Relaxed structures from a DFT study of Ti on Si's site at the threading edge (a-type) dislocation in SiC (P63mc)

They can include metastable forms and reference structures, such as a clean host or a free molecule. Learned potentials proposed many of the starting structures, and made any amorphous part.

The defect in the dipole's cell (C240Si239Ti), relaxed in r2SCAN:
480
Lattice="13.9724 -16.1839 0.0157 16.7774 16.1839 -0.0009 0 0 10.0766" pbc="T T T"
Si 19.753 -5.746 0.012
Si 3.009 -3.268 0.006
Si 8.91 -3.331 0.008
Si 11.862 -3.2 0.008
Si 9.96 -0.526 0.007
Si 26.484 -0.41 0.014
Si 23.317 -0.299 0.028
Si 4.046 2.109 0.01
Si 7.654 2.095 0.022
Si 16.809 13.046 0
Si 4.81 -0.771 0.076
Si 7.119 -0.803 0.111
Si 19.18 -0.254 0.076
C 5.961 -3.471 1.85
C 19.71 2.615 1.826
C 14.835 -13.967 1.901
C 10.42 -11.255 1.891
C 13.49 -11.277 1.899
C 16.625 -11.313 1.909
C 8.998 -8.594 1.884
C 12.037 -8.608 1.894
C 15.117 -8.589 1.902
C 18.234 -8.567 1.908
C 21.333 -8.543 1.91
C 7.486 -6.008 1.876
C 10.508 -5.964 1.887
C 13.535 -5.905 1.896
C 16.623 -5.843 1.902
C 22.895 -5.758 1.906
C 19.762 -5.731 1.914
C 8.915 -3.367 1.884
C 3.023 -3.262 1.887
C 11.861 -3.226 1.896
C 14.899 -3.165 1.898
C 18.035 -3.056 1.903
C 24.605 -3.08 1.906
C 21.375 -2.937 1.902
C 7.306 -0.764 1.935
C 4.68 -0.679 1.926
C 1.831 -0.493 1.876
C 10.045 -0.548 1.886
C 12.988 -0.459 1.89
C 16.004 -0.388 1.89
C 26.503 -0.417 1.906
C 29.576 -0.446 1.9
C 23.372 -0.32 1.925
C 19.003 -0.132 1.932
C 4.1 2.099 1.896
C 7.506 2.056 1.904
C 10.783 2.211 1.892
C 28.499 2.247 1.895
C 13.889 2.296 1.879
C 25.47 2.298 1.887
C 16.854 2.402 1.853
C 22.588 2.497 1.859
C 5.819 4.814 1.894
C 8.979 4.883 1.901
C 12.105 4.972 1.889
C 15.158 5.039 1.877
C 24.192 5.031 1.877
C 18.144 5.126 1.866
C 21.179 5.145 1.876
C 10.469 7.671 1.892
C 13.562 7.7 1.885
C 16.606 7.726 1.879
C 19.649 7.699 1.877
C 22.725 7.653 1.877
C 21.201 10.219 1.874
C 18.176 10.335 1.882
C 12.052 10.387 1.889
C 15.134 10.381 1.885
C 16.814 13.033 1.887
C 13.757 13.063 1.888
Si 13.198 -14.861 2.529
Si 11.913 -12.164 2.527
Si 15.013 -12.184 2.525
Si 10.497 -9.494 2.526
Si 13.564 -9.495 2.527
Si 16.67 -9.494 2.527
Si 19.789 -9.511 2.527
Si 9.003 -6.858 2.523
Si 5.949 -6.815 2.522
Si 12.034 -6.838 2.525
Si 15.099 -6.784 2.527
Si 18.215 -6.714 2.53
Si 21.324 -6.684 2.533
Si 7.459 -4.293 2.515
Si 4.452 -4.246 2.515
Si 10.43 -4.213 2.522
Si 13.422 -4.117 2.525
Si 16.52 -4.029 2.53
Si 26.134 -4.007 2.534
Si 19.716 -3.857 2.544
Si 22.967 -3.939 2.544
Si 5.983 -1.77 2.511
Si 8.738 -1.623 2.52
Si 3.191 -1.501 2.534
Si 11.587 -1.44 2.521
Si 14.584 -1.374 2.523
Si 17.681 -1.262 2.536
Si 24.877 -1.309 2.546
Si 27.984 -1.348 2.534
Si 5.707 0.981 2.472
Si 9.293 1.172 2.505
Si 2.363 1.256 2.506
Si 12.452 1.316 2.512
Si 15.485 1.386 2.51
Si 23.907 1.445 2.543
Si 26.907 1.354 2.531
Si 18.395 1.56 2.499
Si 4.207 3.915 2.502
Si 7.422 3.893 2.5
Si 10.597 4.014 2.509
Si 13.686 4.086 2.511
Si 25.64 4.069 2.525
Si 16.696 4.162 2.508
Si 22.655 4.242 2.529
Si 19.663 4.32 2.517
Si 8.93 6.719 2.516
Si 12.036 6.775 2.515
Si 15.1 6.811 2.515
Si 24.232 6.767 2.522
Si 18.122 6.855 2.517
Si 21.181 6.858 2.522
Si 19.665 9.421 2.52
Si 10.48 9.491 2.518
Si 13.585 9.485 2.517
Si 16.637 9.478 2.518
Si 18.267 12.084 2.521
Si 15.253 12.151 2.519
Si 17.055 14.806 2.517
Si 21.097 1.862 2.637
Si 21.797 -1.235 2.661
C 5.963 -1.858 4.328
C 13.246 -14.866 4.428
C 11.934 -12.172 4.423
C 15.031 -12.188 4.425
C 10.504 -9.505 4.417
C 13.573 -9.502 4.423
C 16.676 -9.496 4.43
C 19.792 -9.524 4.436
C 9.004 -6.873 4.407
C 12.033 -6.851 4.417
C 5.946 -6.825 4.402
C 15.096 -6.791 4.427
C 18.219 -6.72 4.436
C 21.328 -6.692 4.44
C 4.445 -4.274 4.387
C 7.46 -4.324 4.391
C 10.426 -4.24 4.405
C 13.402 -4.132 4.42
C 16.506 -4.036 4.434
C 26.153 -4.013 4.435
C 19.732 -3.843 4.449
C 8.766 -1.7 4.401
C 3.234 -1.522 4.409
C 11.547 -1.466 4.415
C 14.543 -1.391 4.417
C 28.035 -1.357 4.428
C 17.64 -1.271 4.402
C 24.918 -1.31 4.43
C 5.649 1.059 4.416
C 9.267 1.173 4.422
C 2.4 1.261 4.417
C 12.397 1.304 4.416
C 26.954 1.343 4.423
C 15.428 1.368 4.406
C 23.947 1.418 4.419
C 18.33 1.588 4.377
C 21.084 1.651 4.381
C 4.211 3.924 4.412
C 7.413 3.865 4.415
C 10.583 4.003 4.414
C 13.666 4.071 4.411
C 25.653 4.055 4.419
C 16.677 4.156 4.405
C 22.657 4.207 4.405
C 19.657 4.311 4.394
C 8.924 6.705 4.419
C 12.032 6.764 4.415
C 15.095 6.804 4.409
C 18.117 6.85 4.4
C 21.179 6.849 4.398
C 24.233 6.756 4.407
C 19.663 9.411 4.398
C 10.484 9.479 4.422
C 13.592 9.478 4.414
C 16.643 9.473 4.405
C 15.277 12.143 4.411
C 18.285 12.074 4.401
C 17.106 14.792 4.412
C 22.972 -3.951 4.453
C 21.734 -1.192 4.457
Ti 19.374 -0.167 4.805
Si 14.868 -13.972 5.048
Si 10.434 -11.265 5.047
Si 13.505 -11.284 5.046
Si 16.632 -11.316 5.041
Si 8.999 -8.604 5.044
Si 12.04 -8.616 5.045
Si 15.119 -8.594 5.045
Si 18.236 -8.576 5.047
Si 21.333 -8.556 5.049
Si 7.483 -6.027 5.042
Si 10.502 -5.981 5.044
Si 13.526 -5.913 5.045
Si 16.617 -5.847 5.048
Si 19.761 -5.742 5.05
Si 5.958 -3.517 5.045
Si 8.905 -3.422 5.048
Si 3.048 -3.277 5.035
Si 11.834 -3.242 5.042
Si 14.867 -3.168 5.042
Si 4.795 -0.696 5.002
Si 12.932 -0.474 5.043
Si 15.983 -0.402 5.029
Si 26.568 -0.424 5.05
Si 23.428 -0.336 5.036
Si 7.501 2.013 5.039
Si 4.102 2.113 5.023
Si 10.761 2.203 5.037
Si 28.537 2.238 5.05
Si 13.858 2.276 5.037
Si 16.823 2.384 5.037
Si 22.571 2.453 5.038
Si 19.696 2.584 5.029
Si 5.819 4.801 5.031
Si 8.972 4.859 5.027
Si 12.097 4.957 5.032
Si 15.146 5.027 5.034
Si 24.192 5.019 5.045
Si 18.136 5.116 5.037
Si 21.174 5.129 5.034
Si 22.72 7.643 5.04
Si 10.471 7.655 5.034
Si 13.563 7.69 5.035
Si 16.607 7.719 5.035
Si 19.647 7.69 5.036
Si 21.199 10.206 5.039
Si 18.186 10.328 5.035
Si 12.066 10.379 5.037
Si 15.148 10.374 5.036
Si 16.847 13.025 5.037
Si 13.792 13.057 5.037
Si 22.907 -5.774 5.055
Si 24.634 -3.085 5.057
Si 18.01 -3.034 5.054
Si 21.409 -2.953 5.071
Si 7.28 -1.025 5.098
Si 9.977 -0.565 5.062
Si 1.91 -0.501 5.057
Si 29.642 -0.453 5.055
Si 25.501 2.284 5.053
C 14.857 -13.968 6.943
C 10.433 -11.251 6.933
C 13.498 -11.273 6.936
C 16.624 -11.31 6.937
C 9.005 -8.578 6.924
C 12.039 -8.599 6.932
C 15.116 -8.588 6.938
C 18.235 -8.58 6.946
C 21.334 -8.554 6.948
C 7.488 -5.996 6.916
C 10.499 -5.947 6.925
C 13.526 -5.899 6.934
C 16.619 -5.85 6.944
C 19.755 -5.748 6.949
C 5.957 -3.496 6.906
C 3.041 -3.275 6.904
C 8.877 -3.35 6.914
C 11.824 -3.22 6.927
C 14.872 -3.167 6.934
C 5.136 -0.782 6.876
C 6.778 -0.807 6.888
C 9.818 -0.55 6.94
C 2.031 -0.508 6.939
C 12.89 -0.468 6.93
C 29.668 -0.452 6.942
C 15.939 -0.419 6.918
C 26.583 -0.423 6.94
C 18.976 -0.332 6.856
C 23.527 -0.342 6.916
C 4.103 2.114 6.926
C 7.589 2.087 6.936
C 10.804 2.225 6.932
C 28.53 2.244 6.939
C 13.886 2.289 6.926
C 25.506 2.296 6.937
C 16.877 2.355 6.921
C 22.622 2.549 6.896
C 19.742 2.591 6.896
C 5.83 4.793 6.932
C 8.997 4.896 6.923
C 12.113 4.981 6.924
C 15.167 5.032 6.921
C 18.156 5.126 6.913
C 24.203 5.057 6.922
C 21.18 5.182 6.9
C 10.471 7.677 6.929
C 13.567 7.704 6.925
C 16.612 7.732 6.918
C 19.646 7.716 6.911
C 22.724 7.675 6.915
C 21.198 10.228 6.912
C 18.181 10.343 6.915
C 12.053 10.395 6.931
C 15.144 10.388 6.923
C 16.844 13.035 6.92
C 13.774 13.066 6.926
C 22.883 -5.746 6.955
C 18.015 -3.072 6.95
C 24.594 -3.069 6.953
C 21.319 -2.895 6.97
Si 4.582 -2.49 7.546
Si 17.351 0.572 7.528
Si 20.109 0.893 7.534
Si 21.19 3.487 7.547
Si 13.348 -13.051 7.569
Si 16.516 -13.112 7.57
Si 11.985 -10.37 7.566
Si 15.079 -10.391 7.566
Si 18.227 -10.434 7.568
Si 8.961 -10.312 7.565
Si 7.49 -7.709 7.563
Si 10.522 -7.702 7.565
Si 13.568 -7.69 7.565
Si 16.663 -7.671 7.566
Si 19.777 -7.616 7.568
Si 5.959 -5.179 7.563
Si 8.967 -5.094 7.567
Si 11.973 -5.004 7.563
Si 15.029 -4.964 7.564
Si 18.139 -4.885 7.565
Si 24.487 -4.87 7.57
Si 21.314 -4.784 7.575
Si 7.348 -2.546 7.569
Si 10.256 -2.331 7.563
Si 13.27 -2.258 7.56
Si 16.345 -2.198 7.559
Si 26.247 -2.196 7.569
Si 19.522 -2.061 7.558
Si 23.065 -2.09 7.573
Si 3.756 0.341 7.566
Si 8.098 0.336 7.585
Si 0.553 0.445 7.561
Si 11.25 0.449 7.566
Si 14.323 0.507 7.557
Si 25.137 0.529 7.569
Si 28.195 0.476 7.571
Si 22.321 0.854 7.552
Si 5.84 2.924 7.569
Si 9.132 3.088 7.557
Si 12.289 3.188 7.556
Si 27.062 3.169 7.569
Si 15.331 3.25 7.555
Si 24.121 3.326 7.56
Si 18.249 3.392 7.551
Si 7.39 5.769 7.554
Si 10.524 5.856 7.553
Si 13.617 5.915 7.554
Si 16.639 5.979 7.555
Si 19.656 6.001 7.556
Si 22.713 5.963 7.561
Si 21.188 8.516 7.558
Si 8.906 8.588 7.556
Si 12.021 8.594 7.555
Si 15.096 8.616 7.555
Si 18.14 8.599 7.555
Si 19.728 11.164 7.556
Si 13.631 11.286 7.555
Si 16.702 11.267 7.555
Si 18.422 13.904 7.555
Si 15.375 13.96 7.554
C 8.95 -10.307 9.447
C 7.493 -7.694 9.442
C 5.963 -5.149 9.434
C 8.984 -5.077 9.449
C 4.525 -2.476 9.429
C 7.405 -2.504 9.434
C 3.565 0.368 9.435
C 8.294 0.374 9.442
C 11.357 0.472 9.449
C 14.409 0.528 9.449
C 17.473 0.603 9.438
C 20.411 0.899 9.434
C 22.035 0.862 9.439
C 15.37 3.274 9.437
C 24.09 3.328 9.434
C 18.292 3.4 9.416
C 21.2 3.538 9.412
C 13.629 5.929 9.448
C 16.652 5.987 9.438
C 19.661 6.019 9.435
C 22.718 5.981 9.437
C 21.194 8.528 9.44
C 15.093 8.625 9.447
C 18.137 8.607 9.442
C 19.714 11.17 9.445
C 16.685 11.276 9.449
C 18.371 13.915 9.446
C 15.327 13.968 9.45
C 14.426 -15.727 9.461
C 16.485 -13.103 9.473
C 13.309 -13.041 9.464
C 11.971 -10.362 9.459
C 15.067 -10.384 9.468
C 18.226 -10.435 9.474
C 10.523 -7.695 9.452
C 13.568 -7.68 9.462
C 16.666 -7.665 9.469
C 19.776 -7.606 9.476
C 22.877 -7.588 9.475
C 11.988 -4.988 9.458
C 15.047 -4.952 9.463
C 18.153 -4.876 9.469
C 24.472 -4.861 9.471
C 21.313 -4.781 9.481
C 10.305 -2.307 9.453
C 13.319 -2.241 9.458
C 16.396 -2.186 9.463
C 26.2 -2.189 9.47
C 19.587 -2.059 9.492
C 23.016 -2.088 9.479
C 25.01 0.542 9.471
C 28.111 0.485 9.465
C 5.842 2.884 9.467
C 9.163 3.106 9.465
C 12.328 3.207 9.453
C 27.023 3.181 9.456
C 7.39 5.772 9.461
C 10.534 5.87 9.457
C 12.018 8.605 9.453
C 13.613 11.295 9.451
Si 19.811 2.579 10.045
Si 14.807 -13.963 10.087
Si 13.478 -11.266 10.086
Si 16.608 -11.305 10.088
Si 10.413 -11.24 10.084
Si 8.997 -8.57 10.082
Si 12.034 -8.59 10.083
Si 15.112 -8.58 10.085
Si 18.233 -8.574 10.086
Si 21.333 -8.546 10.088
Si 7.488 -5.974 10.081
Si 10.507 -5.938 10.082
Si 13.537 -5.886 10.082
Si 16.627 -5.836 10.083
Si 22.881 -5.742 10.084
Si 5.957 -3.432 10.064
Si 14.909 -3.146 10.082
Si 18.047 -3.05 10.082
Si 24.568 -3.056 10.085
Si 21.314 -2.914 10.073
Si 1.901 -0.497 10.069
Si 12.98 -0.449 10.08
Si 16.045 -0.387 10.078
Si 29.585 -0.443 10.089
Si 10.86 2.238 10.078
Si 13.945 2.304 10.07
Si 25.45 2.31 10.082
Si 28.479 2.252 10.086
Si 16.938 2.373 10.054
Si 22.56 2.539 10.063
Si 5.83 4.792 10.071
Si 9.013 4.909 10.077
Si 12.134 4.993 10.073
Si 15.187 5.044 10.069
Si 18.179 5.127 10.068
Si 24.184 5.057 10.076
Si 21.183 5.2 10.081
Si 10.477 7.685 10.072
Si 13.571 7.713 10.072
Si 16.616 7.734 10.073
Si 19.65 7.729 10.077
Si 22.728 7.687 10.078
Si 21.202 10.248 10.078
Si 18.171 10.347 10.077
Si 12.044 10.404 10.072
Si 15.133 10.394 10.074
Si 13.741 13.077 10.074

The defect in the dipole's cell (C240Si239Ti), relaxed in r2SCAN:
480
Lattice="13.9724 -16.1839 0.0157 16.7774 16.1839 -0.0009 0 0 10.0766" pbc="T T T"
Si 19.748 -5.751 0.015
Si 22.875 -5.734 0.014
Si 3.003 -3.272 0.005
Si 8.9 -3.328 0.009
Si 11.851 -3.198 0.008
Si 24.556 -3.043 0.017
Si 21.296 -2.919 0.03
Si 9.947 -0.523 0.007
Si 12.964 -0.448 0.007
Si 16.025 -0.395 0.014
Si 26.49 -0.401 0.019
Si 4.051 2.107 0.011
Si 7.654 2.098 0.024
Si 10.857 2.242 0.004
Si 9.014 4.913 0.002
Si 16.803 13.045 0
Si 13.734 13.081 -0.001
Si 4.8 -0.775 0.077
Si 7.107 -0.801 0.111
Si 19.173 -0.272 0.086
Si 23.327 -0.281 0.061
C 5.953 -3.475 1.848
C 19.72 2.597 1.823
C 22.655 2.558 1.827
C 14.846 -13.968 1.899
C 13.5 -11.275 1.897
C 16.631 -11.317 1.908
C 10.438 -11.241 1.887
C 9.007 -8.582 1.88
C 12.041 -8.601 1.892
C 15.117 -8.592 1.9
C 18.23 -8.575 1.907
C 21.332 -8.543 1.911
C 7.483 -6.006 1.875
C 10.504 -5.956 1.886
C 13.529 -5.905 1.896
C 16.612 -5.853 1.901
C 19.741 -5.751 1.914
C 22.884 -5.742 1.911
C 8.902 -3.359 1.885
C 3.015 -3.268 1.887
C 11.849 -3.222 1.896
C 14.88 -3.17 1.9
C 18.005 -3.072 1.906
C 24.583 -3.059 1.91
C 21.301 -2.972 1.913
C 7.285 -0.755 1.938
C 4.669 -0.687 1.926
C 1.829 -0.496 1.875
C 10.031 -0.542 1.886
C 12.974 -0.458 1.893
C 15.991 -0.404 1.9
C 26.518 -0.408 1.906
C 29.582 -0.444 1.899
C 23.418 -0.238 1.937
C 4.112 2.093 1.897
C 7.516 2.059 1.905
C 10.788 2.215 1.895
C 13.895 2.293 1.886
C 25.51 2.33 1.88
C 28.519 2.254 1.891
C 16.882 2.375 1.87
C 5.824 4.812 1.894
C 8.983 4.887 1.902
C 12.11 4.975 1.893
C 15.167 5.029 1.883
C 18.154 5.113 1.869
C 21.185 5.144 1.874
C 24.217 5.056 1.87
C 10.468 7.678 1.895
C 13.563 7.699 1.888
C 16.608 7.719 1.881
C 19.648 7.694 1.876
C 22.726 7.654 1.875
C 21.196 10.216 1.873
C 18.171 10.33 1.882
C 12.045 10.396 1.89
C 15.131 10.379 1.885
C 16.809 13.031 1.887
C 13.749 13.065 1.889
C 19.055 -0.201 1.953
Si 13.211 -14.861 2.526
Si 11.925 -12.159 2.524
Si 15.02 -12.186 2.523
Si 10.505 -9.485 2.523
Si 13.567 -9.495 2.525
Si 16.67 -9.499 2.526
Si 19.79 -9.512 2.527
Si 9.003 -6.851 2.522
Si 5.946 -6.815 2.52
Si 12.029 -6.835 2.524
Si 15.091 -6.79 2.526
Si 18.206 -6.726 2.528
Si 21.318 -6.678 2.531
Si 4.444 -4.25 2.514
Si 7.451 -4.292 2.515
Si 10.418 -4.207 2.522
Si 13.406 -4.12 2.525
Si 16.5 -4.044 2.526
Si 26.112 -3.992 2.534
Si 19.709 -3.873 2.533
Si 22.909 -3.887 2.54
Si 5.97 -1.776 2.511
Si 8.722 -1.613 2.522
Si 3.183 -1.507 2.532
Si 11.57 -1.437 2.521
Si 14.563 -1.382 2.518
Si 17.678 -1.276 2.513
Si 24.853 -1.273 2.538
Si 27.986 -1.343 2.531
Si 5.727 0.964 2.469
Si 9.296 1.182 2.506
Si 2.372 1.252 2.505
Si 12.45 1.318 2.514
Si 15.49 1.377 2.511
Si 26.928 1.362 2.524
Si 18.436 1.496 2.49
Si 23.953 1.471 2.516
Si 4.214 3.91 2.501
Si 7.427 3.895 2.501
Si 10.6 4.02 2.511
Si 13.689 4.085 2.514
Si 16.71 4.146 2.509
Si 25.663 4.087 2.518
Si 19.677 4.299 2.514
Si 22.684 4.268 2.517
Si 8.93 6.725 2.516
Si 12.035 6.781 2.517
Si 15.101 6.807 2.516
Si 18.125 6.845 2.516
Si 24.243 6.782 2.518
Si 21.181 6.856 2.518
Si 19.66 9.417 2.519
Si 10.467 9.507 2.517
Si 13.578 9.489 2.517
Si 16.633 9.473 2.518
Si 18.259 12.079 2.52
Si 15.244 12.151 2.518
Si 17.054 14.805 2.516
Si 21.174 1.887 2.566
Ti 21.414 -0.92 2.662
C 5.952 -1.865 4.327
C 21.177 1.738 4.302
C 13.26 -14.866 4.426
C 11.945 -12.169 4.419
C 15.038 -12.189 4.424
C 10.509 -9.497 4.414
C 13.573 -9.502 4.421
C 16.676 -9.5 4.429
C 19.792 -9.524 4.436
C 9.002 -6.866 4.405
C 5.942 -6.827 4.4
C 12.026 -6.849 4.416
C 15.085 -6.798 4.426
C 18.208 -6.726 4.436
C 21.321 -6.687 4.439
C 4.438 -4.279 4.387
C 7.452 -4.324 4.391
C 10.412 -4.234 4.405
C 13.384 -4.137 4.42
C 16.48 -4.056 4.432
C 26.146 -4.009 4.436
C 19.71 -3.846 4.448
C 8.746 -1.691 4.402
C 3.227 -1.529 4.407
C 11.524 -1.465 4.416
C 14.499 -1.408 4.415
C 28.044 -1.358 4.426
C 17.57 -1.324 4.405
C 24.943 -1.303 4.428
C 5.665 1.049 4.415
C 9.268 1.179 4.423
C 2.41 1.256 4.416
C 12.394 1.306 4.42
C 26.979 1.349 4.418
C 15.426 1.366 4.414
C 23.995 1.435 4.407
C 18.349 1.527 4.398
C 4.217 3.92 4.411
C 7.416 3.868 4.416
C 10.584 4.007 4.416
C 13.668 4.07 4.415
C 16.689 4.137 4.408
C 25.671 4.069 4.414
C 22.684 4.232 4.395
C 19.672 4.262 4.393
C 8.923 6.71 4.42
C 12.03 6.768 4.417
C 15.097 6.795 4.411
C 18.123 6.83 4.4
C 21.178 6.839 4.396
C 24.241 6.77 4.403
C 19.659 9.403 4.397
C 10.476 9.49 4.423
C 13.588 9.477 4.415
C 16.641 9.463 4.406
C 15.273 12.138 4.411
C 18.279 12.067 4.4
C 17.107 14.788 4.411
C 22.955 -3.925 4.453
C 21.807 -1.185 4.493
Si 14.877 -13.974 5.047
Si 10.447 -11.257 5.043
Si 13.512 -11.284 5.043
Si 16.637 -11.32 5.041
Si 9.005 -8.596 5.042
Si 12.042 -8.613 5.043
Si 15.117 -8.6 5.044
Si 18.233 -8.58 5.047
Si 21.331 -8.551 5.049
Si 7.478 -6.027 5.041
Si 10.496 -5.976 5.043
Si 13.517 -5.918 5.044
Si 16.604 -5.862 5.047
Si 19.752 -5.744 5.049
Si 5.949 -3.52 5.046
Si 8.891 -3.416 5.048
Si 3.041 -3.283 5.034
Si 11.819 -3.241 5.043
Si 14.847 -3.185 5.045
Si 4.783 -0.705 5.002
Si 12.898 -0.472 5.048
Si 15.879 -0.399 5.05
Si 26.582 -0.419 5.046
Si 23.48 -0.319 5.028
Si 7.504 2.018 5.039
Si 4.11 2.107 5.022
Si 10.757 2.209 5.039
Si 28.553 2.24 5.047
Si 13.849 2.281 5.043
Si 25.534 2.296 5.048
Si 19.74 2.526 5.032
Si 22.644 2.482 5.027
Si 5.822 4.803 5.031
Si 8.972 4.866 5.028
Si 12.095 4.963 5.035
Si 15.151 5.021 5.037
Si 24.215 5.036 5.041
Si 18.153 5.095 5.038
Si 21.185 5.117 5.028
Si 22.72 7.64 5.037
Si 10.467 7.664 5.035
Si 13.563 7.69 5.036
Si 16.611 7.709 5.036
Si 19.649 7.682 5.035
Si 21.194 10.201 5.038
Si 18.182 10.322 5.035
Si 12.06 10.385 5.037
Si 15.145 10.371 5.037
Si 16.842 13.022 5.036
Si 13.787 13.058 5.036
Si 22.897 -5.757 5.052
Si 17.986 -3.087 5.053
Si 24.628 -3.072 5.055
Si 21.392 -2.938 5.072
Si 7.258 -1.01 5.094
Si 9.959 -0.56 5.064
Si 1.907 -0.505 5.056
Si 29.646 -0.453 5.053
Si 18.733 -0.133 5.082
Si 16.821 2.381 5.051
C 14.866 -13.968 6.941
C 13.506 -11.271 6.933
C 16.629 -11.311 6.936
C 10.444 -11.243 6.929
C 9.008 -8.573 6.921
C 12.041 -8.595 6.93
C 15.116 -8.59 6.937
C 18.234 -8.582 6.945
C 21.333 -8.551 6.948
C 7.484 -5.995 6.915
C 10.494 -5.943 6.924
C 13.52 -5.899 6.934
C 16.611 -5.854 6.944
C 19.747 -5.751 6.949
C 5.95 -3.498 6.906
C 3.035 -3.28 6.904
C 8.868 -3.347 6.914
C 11.814 -3.218 6.927
C 14.859 -3.168 6.935
C 17.998 -3.079 6.948
C 5.127 -0.784 6.875
C 6.768 -0.807 6.889
C 2.031 -0.51 6.938
C 9.806 -0.547 6.942
C 12.872 -0.467 6.934
C 29.673 -0.451 6.941
C 15.913 -0.415 6.932
C 26.594 -0.417 6.938
C 18.948 -0.32 6.893
C 23.55 -0.331 6.915
C 4.109 2.112 6.926
C 7.589 2.09 6.936
C 10.801 2.229 6.935
C 28.544 2.248 6.936
C 13.884 2.29 6.933
C 25.526 2.306 6.931
C 16.875 2.356 6.931
C 19.753 2.57 6.892
C 22.638 2.552 6.887
C 5.832 4.794 6.933
C 8.998 4.9 6.924
C 12.114 4.984 6.927
C 15.17 5.029 6.924
C 18.163 5.115 6.913
C 24.214 5.064 6.916
C 21.185 5.176 6.894
C 10.47 7.683 6.931
C 13.567 7.704 6.927
C 16.614 7.725 6.919
C 19.647 7.711 6.91
C 22.725 7.674 6.912
C 21.194 10.224 6.911
C 18.178 10.338 6.915
C 12.049 10.399 6.932
C 15.141 10.386 6.924
C 16.84 13.033 6.919
C 13.771 13.068 6.926
C 22.876 -5.737 6.953
C 24.587 -3.06 6.954
C 21.297 -2.884 6.974
Si 4.574 -2.493 7.545
Si 22.339 0.854 7.546
Si 21.203 3.482 7.539
Si 16.522 -13.113 7.569
Si 13.357 -13.049 7.567
Si 11.994 -10.367 7.564
Si 15.084 -10.392 7.565
Si 18.229 -10.435 7.567
Si 8.971 -10.307 7.562
Si 7.491 -7.709 7.561
Si 10.524 -7.698 7.563
Si 13.568 -7.69 7.564
Si 16.661 -7.676 7.567
Si 19.775 -7.617 7.569
Si 22.875 -7.587 7.573
Si 5.954 -5.181 7.562
Si 8.962 -5.092 7.566
Si 11.967 -5.003 7.563
Si 15.022 -4.969 7.565
Si 18.131 -4.896 7.568
Si 24.481 -4.861 7.573
Si 21.304 -4.783 7.578
Si 7.338 -2.543 7.568
Si 10.244 -2.328 7.564
Si 13.256 -2.258 7.563
Si 16.329 -2.207 7.566
Si 26.245 -2.189 7.571
Si 19.513 -2.086 7.566
Si 23.062 -2.075 7.582
Si 3.752 0.34 7.567
Si 8.087 0.337 7.586
Si 0.555 0.445 7.56
Si 11.235 0.452 7.57
Si 14.295 0.511 7.57
Si 25.156 0.541 7.571
Si 28.203 0.48 7.571
Si 17.297 0.593 7.581
Si 20.122 0.887 7.552
Si 5.841 2.925 7.57
Si 9.13 3.092 7.559
Si 12.284 3.192 7.561
Si 27.078 3.177 7.566
Si 15.326 3.254 7.566
Si 24.14 3.333 7.552
Si 18.261 3.385 7.553
Si 7.391 5.772 7.554
Si 10.523 5.862 7.555
Si 13.618 5.918 7.557
Si 16.645 5.974 7.557
Si 19.662 5.996 7.555
Si 22.719 5.961 7.556
Si 21.189 8.513 7.557
Si 12.019 8.6 7.556
Si 15.096 8.615 7.556
Si 18.141 8.595 7.555
Si 19.724 11.16 7.555
Si 13.628 11.289 7.556
Si 16.698 11.265 7.555
Si 18.417 13.902 7.555
Si 15.372 13.961 7.554
C 8.962 -10.299 9.442
C 7.494 -7.693 9.44
C 5.959 -5.15 9.433
C 8.979 -5.074 9.449
C 4.518 -2.479 9.428
C 7.396 -2.502 9.435
C 3.562 0.367 9.435
C 8.286 0.375 9.443
C 20.41 0.887 9.439
C 22.042 0.87 9.434
C 15.373 3.269 9.448
C 24.11 3.341 9.419
C 18.297 3.391 9.416
C 21.204 3.534 9.404
C 16.657 5.98 9.441
C 19.665 6.014 9.433
C 22.723 5.98 9.433
C 21.194 8.526 9.438
C 15.095 8.622 9.448
C 18.137 8.603 9.442
C 19.71 11.166 9.444
C 16.682 11.274 9.448
C 18.367 13.913 9.446
C 15.324 13.969 9.449
C 14.429 -15.726 9.46
C 16.493 -13.104 9.472
C 13.321 -13.037 9.462
C 11.982 -10.356 9.456
C 15.074 -10.384 9.466
C 18.23 -10.437 9.474
C 10.527 -7.688 9.45
C 13.571 -7.678 9.461
C 16.666 -7.668 9.468
C 19.774 -7.609 9.475
C 22.876 -7.583 9.477
C 11.985 -4.985 9.458
C 15.041 -4.953 9.463
C 18.144 -4.881 9.47
C 24.466 -4.853 9.474
C 21.304 -4.785 9.477
C 10.296 -2.303 9.453
C 13.308 -2.239 9.459
C 16.38 -2.188 9.466
C 26.196 -2.181 9.471
C 19.563 -2.064 9.485
C 23.004 -2.075 9.491
C 11.347 0.475 9.451
C 14.396 0.528 9.458
C 28.12 0.492 9.463
C 17.458 0.598 9.461
C 25.025 0.559 9.466
C 5.847 2.883 9.467
C 9.164 3.108 9.466
C 12.328 3.208 9.458
C 27.042 3.192 9.45
C 7.393 5.773 9.462
C 10.536 5.873 9.46
C 13.633 5.929 9.452
C 12.018 8.608 9.455
C 13.61 11.297 9.452
Si 19.819 2.571 10.044
Si 22.584 2.552 10.046
Si 14.815 -13.963 10.086
Si 13.486 -11.264 10.084
Si 16.613 -11.307 10.087
Si 10.425 -11.232 10.08
Si 9.002 -8.564 10.079
Si 12.038 -8.586 10.082
Si 15.113 -8.582 10.084
Si 18.233 -8.578 10.086
Si 21.334 -8.543 10.089
Si 7.484 -5.973 10.08
Si 10.504 -5.934 10.082
Si 13.532 -5.886 10.082
Si 16.622 -5.842 10.083
Si 5.95 -3.434 10.063
Si 14.895 -3.15 10.084
Si 18.031 -3.059 10.086
Si 1.898 -0.498 10.069
Si 29.587 -0.44 10.089
Si 13.942 2.305 10.078
Si 25.47 2.323 10.078
Si 28.492 2.257 10.083
Si 16.942 2.373 10.07
Si 5.833 4.793 10.071
Si 12.135 4.996 10.076
Si 15.191 5.043 10.074
Si 18.186 5.12 10.068
Si 24.198 5.065 10.071
Si 21.19 5.197 10.077
Si 10.476 7.692 10.075
Si 13.57 7.715 10.074
Si 16.617 7.731 10.074
Si 19.651 7.726 10.076
Si 22.729 7.686 10.076
Si 21.198 10.246 10.077
Si 18.167 10.344 10.076
Si 12.038 10.411 10.074
Si 15.129 10.395 10.074
